Calculated properties

At the DFT-PBE level, Hf2Zr3Pb (P-6m2) shows a mean density of states in a window of roughly ±0.4 eV centred on EF of 0.879 states/eV per atom.
According to DFT-PBE, the neutral aluminum vacancy (VAl) in Al2Hf5C3 (#166) (30 atoms/cell) has a mean density of states in a window of roughly ±0.4 eV centred on EF of 0.384 states/eV per atom.
According to DFT-r2SCAN, the cubic cesium hexafluoroaluminate(110) surface (film 13.0 angstroms in thickness) has a computed lowest direct bandgap of 5.896 eV.
At the r2SCANh level, the YLa3O6(11-20) surface (#156) (film 7.7 angstroms in thickness) shows an electron affinity χ of 0.8 eV.
According to DFT-HSE06, the Ge2BiSbTe5(010) surface (#8) (film 12.3 angstroms in thickness) (remark: doubtful: the k-mesh, or the interpolation on it, may be too coarse) has a computed lowest direct bandgap of 1.204 eV.
According to DFT-PBEsol, a (111)-oriented surface of YB6 (yttrium hexaboride) (#221) (film 11.7 angstroms in thickness) has a computed band gap of 0.0 eV.
At the DFT-PBE level, the alpha-gallium oxide(0001) surface (film 6.8 angstroms in thickness) shows an ionisation energy of 7.1 eV.
According to DFT-PBEsol, In2PSb (R3m) (remark: doubtful) has a mean density of states in a window of roughly ±0.2 eV centred on EF of 0.052 states/eV per atom.
According to PET-OMAD-S (machine-learned potential), ordered In0.5Ga0.5As0.5P0.5 (#24) has an energy of mixing ΔE_mix (reference states: InGaP2 and InGaAs2, both in space group P-4m2) of 1.011 meV per atom.
According to DFT-PBEsol, the D022-Ga3Ti(100) surface (#139) (film 3.8 angstroms in thickness) has an average nearest-neighbor distance of 2.602 Å, a distance between the top and bottom atomic planes of the slab of 2.103 Å and a smallest interatomic separation of 2.580 Å.
At the DFT-r2SCAN level, Ti2GeO6 (#21) (remark: doubtful) shows an average electron effective mass of 1.63 m_0.
According to DFT-PBEsol, the ZnMg2O3(001) surface (#71) (film 13.5 angstroms in thickness) has an ionisation energy of 4.4 eV.
At the DFT (LDA) level, an isolated sheet of Pt3TeS2Se3 shows an ionisation energy of 5.9 eV.
According to DFT-PBE, the (11-20) surface of MgZn4SSe4 (R3m) (6.1 Å film) has an electron affinity χ of 3.7 eV.
According to r2SCAN+D4, ordered InTe0.25Se0.25S0.5 (#6) (remark: doubtful: it includes the strain energy of another functional's geometry) has a heat of formation of -0.6 eV per atom.
According to RPBE, the BiAu3(100) surface (#59) (film 4.6 angstroms in thickness) (remark: doubtful) has a mean density of states in a window of roughly ±0.2 eV centred on EF of 0.320 states/eV per atom.